Compound & Symmetry & Case & Method & Work function [eV] \\
\hline
MnIr$_{5}$(20-1) & P2/m, #10 & - & r2SCAN+rVV10 & 5.41 \\
Y$_{3}$Pt$_{4}$Ge$_{6}$(101) & P2$_{1}$/m, #11 & - & r2SCAN & 4.15 \\
Ag$_{3}$Cd$_{2}$(112) & C2/m, #12 & - & r2SCAN & 4.43 \\
Ag3Au2Sn & Fddd & (012) surface & PBEsol & 4.66 \\
YPd$_{2}$In(10-12) & P6$_{3}$/mmc, #194 & - & r2SCAN & 3.72 \\
TaW$_{3}$(010) & Immm, #71 & - & r2SCAN+rVV10 & 4.89 \\
Nb$_{5}$Si$_{3}$(310) & I4/mcm, #140 & - & r2SCAN & 4.02 \\
Sr2SnBi2 & Immm & (011) surface & r2SCAN+rVV10 & 3.71 \\
GdB(010) & Cmcm, #63 & - & r2SCAN & 3.71 \\
Th3C2O & Immm & (103) surface & r2SCAN+rVV10 & 2.29 \\
CuAu-type NiPt(201) & - & - & r2SCAN & 4.76 \\
6H-perovskite Ba$_{3}$MgIr$_{2}$O$_{9}$(0001) & - & - & r2SCAN & 3.27 \\